First-principles data

Compound, System, Theory, Remark, +1/0 trap level above the In0.5Ga0.5As valence band edge [eV], +1/-1 trap level above the In0.5Ga0.5As valence band edge [eV], 0/-1 trap level above the In0.5Ga0.5As valence band edge [eV]
interstitial H near the interface of Al2O3 on cation-terminated In0.5Ga0.5As(001), "0.1 Å into the amorphous Al2O3 from interface 1, the upper cation-terminated (001) face of In0.5Ga0.5As against Al2O3, bonded to 1 O at charge +1, bonded to 1 O at charge -1", r2SCAN meta-GGA, "one site in one model; one charge is only metastable; the H stays a proton, with its electrons on the stack's own atoms; the same calculation in HSE06 missed its lab check", 0.99, 0.81, 0.63